Computed values

HSEsol predicts that a (001) film of DyTiGe (about 8 Å thick, with Sc for the outermost Dy) has a magnetic moment per atom of 0.33 Bohr magnetons per atom.
SOGGA predicts that a film with its surfaces parallel to the (001) planes of VMo (~12 Å thick ({100} of the parent cubic lattice), outermost Mo replaced by Cr) (remark: doubtful) has a magnetic moment per atom of 0.38 Bohr magnetons per atom.
GGA-PBEsol predicts that RuNi3Pt2 [Amm2] has a magnetic moment per atom of 0.40 Bohr magnetons per atom.
GGA-PBEsol gives Ni6Fe4CoPt [P1] a magnetic moment per atom of 1.36 Bohr magnetons per atom.
r²SCAN predicts that Rh4Co [R-3m] has a magnetic moment per atom of 0.53 Bohr magnetons per atom.
GGA-PBEsol gives the (100) facet of Mn2Fe5 [P-1] (8.7-Å-thick slab) a magnetic moment per atom of 2.00 Bohr magnetons per atom.
HSE gives the (001) surface of Co6Cu [C2/m] (14.7 Å film) a magnetic moment per atom of 1.67 Bohr magnetons per atom.
HSE gives Fe5Ir [Cmmm] a magnetic moment per atom of 2.53 Bohr magnetons per atom.